| Crystal | Space group | Case | Functional | Remark | Result | experiment |
|---|---|---|---|---|---|---|
| Cd3F2Br4 | I4/mmm | - | PBE+D4 | - | calculated minimum vertical band gap 1.681 eV | - |
| Ta3NbO10 (tantalum niobium oxide) | Pm | neutral native niobium interstitial (Nb_i), 28-atom cell, from the pure elements | r²SCAN | doubtful: it includes the strain energy of another functional's geometry | ΔE_f 2.68 eV | - |
| Ru2PAs(010) surface | Pmc21 | 6.5 Å film | PBE | - | surface energy per unit area 1.88 J m-2 | - |
| SiO2 | Fddd | substitutional antimony on the silicon site (SbSi), 1 in 12 | PBEsol | - | a-axis lattice constant 4.796 Å; unit-cell edge length b 9.839 Å; c-axis lattice parameter 14.46 Å; mean dopant-site bond length (CN = 4) 1.973 Å; relative variation of the volume per atom 2.643 % | - |
| MgZnGe2O6 | R3 | substitutional lithium on the magnesium site (LiMg), 1 in 4 | PBE | - | substitution energy 3.43 eV | - |
| CdSnSb2 (cadmium tin antimonide) | I-42d | under +0.75% of biaxial strain in the (001) plane | PBEsol | - | a-axis lattice constant 6.545 Å | - |
| Sc4AlInN6 (scandium aluminum indium nitride) | C2/m | (010) slab, 14.0 Å film | CHGNet 0.3.0 (machine-learned potential) | - | surface energy per unit area 1.25 J m-2 | - |
| fcc Cu(001) surface | - | 7.1 Å film | r2SCAN+rVV10 | doubtful: it includes the strain energy of another functional's geometry | surface energy per unit area 2.00 J m-2 | Cu (Fm-3m): mean surface energy 1.78 J/m² |
| GeSiO4(110) surface | I41md | 8.6 Å film | PBEsol | - | average nearest-neighbor distance 1.768 Å; distance between the top and bottom atomic planes of the slab 8.365 Å; shortest interatomic distance d_min 1.704 Å | - |
| As2Sb2S3Te3 | C2/m | - | MACE-MPA-0 (machine-learned potential) | - | E_f -0.09 eV per atom | - |
| brucite-type H2CdO2 | - | neutral cadmium-site vacancy (VCd), under -1.6% of biaxial strain in the (0001) plane (on the ordered crystal's own axes), 45-atom cell | PBE+D3(BJ) | - | total magnetic moment per cell 1.997 μB; largest local magnetic moment (spin contribution) 0.070 μB | - |
| TaNbC2 (tantalum niobium carbide) | P-6m2 | (11-20) slab, 7.4 Å film | r²SCAN | - | vacuum work function 4.07 eV | - |
| IrCuGe2 | Pnnm | - | optB88-vdW | doubtful: it includes the strain energy of another functional's geometry | E_f -0.13 eV per atom | - |
| rock-salt ScS(001) surface | - | 12.9 Å film | SevenNet-0 (machine-learned potential) | - | surface energy per unit area 0.47 J m-2 | - |
| La2Pd4CdPb | P-3m1 | - | PBEsol | - | E_f -0.67 eV per atom | - |
| alpha-PbO2-type GeO2 | Pbcn | (010) surface, 10.8 Å film | PBE | - | average nearest-neighbor distance 1.855 Å; distance between the top and bottom atomic planes of the slab 9.845 Å; shortest interatomic distance d_min 1.809 Å | - |
| MgHg2Te3 (magnesium mercury telluride) | I-4m2 | - | r2SCAN+rVV10 | doubtful: it includes the strain energy of another functional's geometry | E_f -0.44 eV per atom | - |
| body-centered tetragonal ZnO | - | neutral lithium interstitial defect (Li_i), under +3% of biaxial strain in the (001) plane, 32-atom cell, O-rich | PBE+D3 | doubtful: it includes the strain energy of another functional's geometry | ΔE_f -0.92 eV | - |
| BiSbTe3 | P2/m | - | PBE+D3(BJ) | - | E_f -0.17 eV per atom | - |
| NbV3O10 (niobium vanadium oxide) | Pm | - | PBEsol | doubtful | harmonic mean of the directional hole effective masses 3.673 m₀ | - |
| ScInN2 (scandium indium nitride) | C2/m | (010) slab, 6.5 Å film | PBE | - | ionization potential 4.35 eV | - |
| SnO2 | I4/m | (100) surface, 16.2 Å film | PBE+D3 | doubtful: it includes the strain energy of another functional's geometry | surface energy per unit area 0.89 J m-2 | - |
| rock-salt CaO(001) surface | Fm-3m | 9.7 Å film | LDA | - | surface energy per unit area 0.89 J m-2 | CaO (Fm-3m): mean surface energy 1.31 J/m² (298 K, surface enthalpy) |
| Ti3W2Al11 | P4mm | - | WC | - | mean density of states in a window of roughly ±0.4 eV centred on E_F 0.414 states/eV per atom | - |
| HfZrGe2O8 | I-4 | - | HSE06 | - | calculated E_g 5.64 eV | - |
| Ge3Sn | Pmn21 | - | RPBE | - | mean atomic volume 28.4 Å³ per atom | - |
| In(001) surface | Im-3m | 5.7 Å film | r²SCAN | - | vacuum work function 4.15 eV | In (tetragonal, I4/mmm): work function 4.12 eV |
| face-centered cubic K | - | - | LDA | - | mean density of states in a window of roughly ±0.4 eV centred on E_F 0.686 states/eV per atom; orientationally averaged unscreened plasma frequency 4.810 eV; direction-averaged ρλ 18.78 10⁻¹⁶ Ω m² | K (Im-3m): plasma energy 3.9 eV |
| Mg4SnPbO8 (magnesium tin lead oxide) | F-43m | - | LDA | - | Hill shear modulus 72.69 GPa; VRH Young's modulus 188.0 GPa; maximum zone-centre vibrational frequency of the computational cell 680.6 cm-1; mixing energy relative to Mg2PbO4 and Mg2SnO4 in the Fd-3m structure 2.473 meV per atom; ν_H 0.293; speed of sound (longitudinal, polycrystalline) 6.536 km s⁻¹ | - |
| Mg2HfSnO6 (magnesium hafnium tin oxide) | R3 | - | PBEsol | doubtful | harmonic mean of the directional hole effective masses 2.058 m₀ | - |
| Ga2Al3PAs4(100) surface | I-4m2 | 6.0 Å film | PBEsol | - | ionization potential 5.24 eV | - |
| HfTiSiGeTe8 | - | atomically thin sheet | LDA+SOC | doubtful: it includes the strain energy of another functional's geometry | E_f -0.32 eV per atom | - |